Task: estimate the r²SCAN result for ZrVN2 (P4/mmm) (remark: doubtful: two programs disagree under PBEsol).
Answer: energy relative to the composition-weighted average of ZrN and VN in their Fm-3m forms 16.46 meV/atom